crystal; system; theory; remark; ε(+1/0) − E_VBM, Al₀.₂₅Ga₀.₇₅N [eV]
near-interface O vacancy in Al₂O₃/Al₀.₂₅Ga₀.₇₅N(0001); N-face (0001̄) Al₀.₂₅Ga₀.₇₅N/a-Al₂O₃ interface 2, site 3.2 Å into the Al₂O₃, bonded to 3 Al; TASK; "one site in one model; the same calculation in HSE06 missed its lab check"; 3.22
N3≡Al• dangling bond near the Si₃N₄/polar Al₀.₂₅Ga₀.₇₅N interfaces; in the Al₀.₂₅Ga₀.₇₅N layer, 0.7 Å from its metal-polar (0001) boundary with Si₃N₄ (interface 1); DFT-r2SCAN; "one site in one model; the same calculation in HSE06 failed its lab check on Si and SiC"; 2.52